Au4V [I4/mmm] by HSE03 -> density of states N(E) averaged over approximately EF ± 0.2 eV 0.483 states/eV per atom
Sn2Se3Te [P3m1] by BEEF-vdW -> density of states N(E) averaged over approximately EF ± 0.2 eV 0.240 states/eV per atom
HfZr3Zn2 [P4mm], on the lattice of HfZr3Au2 by rev-vdW-DF2 -> density of states N(E) averaged over approximately EF ± 0.2 eV 1.049 states/eV per atom
Zr2YN3 [P-3m1] by r2SCAN meta-GGA -> density of states N(E) averaged over approximately EF ± 0.2 eV 0.260 states/eV per atom, shear modulus (VRH average) 156.3 GPa, Young's modulus (Voigt–Reuss–Hill average) 382.3 GPa, elastic stiffness constant C11 427.6 GPa, elastic stiffness constant C12 118.3 GPa, elastic stiffness constant C13 138.2 GPa
ZrGe [Cmcm] by vdW-DF-cx -> density of states N(E) averaged over approximately EF ± 0.2 eV 0.345 states/eV per atom, mean Fermi speed 4.201 10⁵ m/s
Au2PtZn4 [R-3m] by DFT-LDA -> density of states N(E) averaged over approximately EF ± 0.2 eV 0.224 states/eV per atom
ZnAgAu2 [P4/mmm], at 16 GPa by HSE06 hybrid DFT -> density of states N(E) averaged over approximately EF ± 0.2 eV 0.239 states/eV per atom, mean Fermi speed 11.47 10⁵ m/s
CdAuNiSr [R3m], using the SrNiAuZn cell parameters by DFT (PBEsol) -> density of states N(E) averaged over approximately EF ± 0.2 eV 0.399 states/eV per atom, mean Fermi speed 5.538 10⁵ m/s
PtCu3 [Pm-3m] by DFT (PBEsol) -> density of states N(E) averaged over approximately EF ± 0.2 eV 0.494 states/eV per atom, mean Fermi speed 4.933 10⁵ m/s, shear modulus (VRH average) 62.16 GPa, Young's modulus (Voigt–Reuss–Hill average) 169.2 GPa, elastic stiffness constant C11 247.4 GPa, elastic stiffness constant C12 180.1 GPa
GaRhLa2 [P4/mmm] by DFT (PBEsol) -> density of states N(E) averaged over approximately EF ± 0.2 eV 0.799 states/eV per atom, mean Fermi speed 4.056 10⁵ m/s, elastic stiffness constant C11 111.9 GPa, elastic stiffness constant C12 70.68 GPa, elastic stiffness constant C13 55.22 GPa, elastic stiffness constant C33 77.29 GPa
Mn3PtB2 [Fmm2] by optB86b-vdW -> density of states N(E) averaged over approximately EF ± 0.2 eV 0.839 states/eV per atom, degree of spin polarisation around EF 8.35 %, largest atomic spin magnetic moment 2.632 μB
AlMo4SiN2 [P-6m2], using the Ti4AlSiN2 cell parameters by r2SCAN+rVV10 -> density of states N(E) averaged over approximately EF ± 0.2 eV 0.937 states/eV per atom
CuRhAgSi [F-43m] by HSE06 hybrid DFT -> density of states N(E) averaged over approximately EF ± 0.2 eV 0.357 states/eV per atom, mean Fermi speed 9.372 10⁵ m/s, shear modulus (VRH average) 25.33 GPa, Young's modulus (Voigt–Reuss–Hill average) 72.49 GPa, elastic stiffness constant C11 187.1 GPa, elastic stiffness constant C12 168.6 GPa
ordered LaSn0.25Ge0.75 [Cm], biaxial ε∥ = -2%, (010) plane by DFT (PBEsol) -> density of states N(E) averaged over approximately EF ± 0.2 eV 0.931 states/eV per atom, E_strain 9.962 meV per atom, average in-plane stress (σxx + σyy)/2 (tensile > 0) -2.832 GPa
NiSe [R-3m], using the NiTe cell parameters by HSE06 hybrid DFT -> density of states N(E) averaged over approximately EF ± 0.2 eV 0.593 states/eV per atom, mean Fermi speed 4.793 10⁵ m/s
HfWRuC [P-6m2] by OFR2 -> density of states N(E) averaged over approximately EF ± 0.2 eV 0.471 states/eV per atom
Co3ZrSi2 [P6/mmm] by HSE06 hybrid DFT -> density of states N(E) averaged over approximately EF ± 0.2 eV 0.306 states/eV per atom, shear modulus (VRH average) 150.4 GPa, Young's modulus (Voigt–Reuss–Hill average) 368.6 GPa, elastic stiffness constant C11 415.6 GPa, elastic stiffness constant C12 88.13 GPa, elastic stiffness constant C13 133.6 GPa
Ru5Cu3 [P-6m2] by HSE06 hybrid DFT -> density of states N(E) averaged over approximately EF ± 0.2 eV 0.540 states/eV per atom
Ni7Co [Fm-3m], using the CoIr7 cell parameters by DFT (PBEsol) -> density of states N(E) averaged over approximately EF ± 0.2 eV 2.039 states/eV per atom, degree of spin polarisation around EF -83.90 %, largest atomic spin magnetic moment 2.010 μB
ordered Sn0.6Ge0.1Si0.3 [R3m] by DFT-LDA (remark: doubtful: the k-mesh, or the interpolation on it, may be too coarse) -> density of states N(E) averaged over approximately EF ± 0.2 eV 0.143 states/eV per atom
AlSr3O [Pm-3m] by HSE06 hybrid DFT -> density of states N(E) averaged over approximately EF ± 0.2 eV 0.749 states/eV per atom, elastic stiffness constant C11 32.87 GPa, elastic stiffness constant C12 46.93 GPa, elastic stiffness constant C44 36.36 GPa
Ga3AgSc2 [P3m1], using the Sc2CuGa3 cell parameters by DFT-LDA -> density of states N(E) averaged over approximately EF ± 0.2 eV 0.288 states/eV per atom
Cu3Ta [Fm-3m] by rSCAN -> density of states N(E) averaged over approximately EF ± 0.2 eV 0.345 states/eV per atom, mean Fermi speed 4.717 10⁵ m/s
Zr4CN3 [Pm] by r2SCAN+SOC -> density of states N(E) averaged over approximately EF ± 0.2 eV 0.364 states/eV per atom